According to DFT (PBEsol), ruthenium atoms randomly occupying titanium lattice sites in TiN (titanium(III) nitride) (Fm-3m, no. 225) (2.9 per 100 lattice sites, or 6% of the Ti sites) has a density ρ of 5.77 g cm⁻³ and a ΔV/V0 vs. the defect-free crystal with equal site count (uncertainty ≥ 0.5 percentage points) of 0.2 %.
At the DFT (PBEsol) level, chlorine atoms randomly occupying iridium lattice sites in Al1 Ir1 (Pm-3m, no. 221) (11.8 per 100 lattice sites, or 24% of the Ir sites) (remark: the lattice partly rebuilt itself on relaxing; a cell changed shape, which a film might not allow; not fully relaxed) shows a density ρ of 10.1 g cm⁻³ and a ΔV/V0 vs. the defect-free crystal with equal site count (uncertainty ≥ 0.5 percentage points) of 11.5 %.
According to DFT (PBEsol), amorphous Ru50Nb50 (a-Ru50Nb50) (melt-quenched) (remark: a learned potential made the glass) has a density (ρ) of 10.1 g cm⁻³.
At the DFT (PBEsol) level, magnesium atoms randomly occupying rhodium lattice sites in Rh (elemental rhodium) (Fm-3m, no. 225) (5.8 per 100 lattice sites) shows a density ρ of 12.0 g cm⁻³ and a ΔV/V0 vs. the defect-free crystal with equal site count (uncertainty ≥ 0.5 percentage points) of 0.9 %.
At the rev-vdW-DF2 level, solid Hf(C5H5)2(CH6B)Cl (CH6B has SMILES [BH3-]C) (molecular crystal, space group P21/c, 8 formula units per primitive cell, hypothetical packing copied from the Zr analogue) shows a mass density of 2.120 g cm⁻³ and a unique-axis lattice constant of 13.085 Å.
At the DFT (PBEsol) level, niobium atoms randomly occupying aluminum lattice sites in Al (aluminium) (Fm-3m, no. 225) (2.9 per 100 lattice sites) shows a density ρ of 2.96 g cm⁻³ and a ΔV/V0 vs. the defect-free crystal with equal site count (uncertainty ≥ 0.5 percentage points) of -0.1 %.
At the DFT (PBEsol) level, ruthenium atoms randomly occupying titanium lattice sites in TiSi2 (titanium disilicide) (Fddd, no. 70) (6.2 per 100 lattice sites, or 19% of the Ti sites) shows a density ρ of 4.66 g cm⁻³ and a ΔV/V0 vs. the defect-free crystal with equal site count (uncertainty ≥ 0.5 percentage points) of -1.9 %.
According to r2SCAN+rVV10, tetragonal P42/nmc ZrO2 with Si and Ce substituting 3.12% and 3.12% of the cations, respectively (stress-free, one quasi-random Zr30SiCeO64 cell) has a density ρ of 6.065 g cm⁻³ and an effective polar-mode frequency of 229 cm^-1.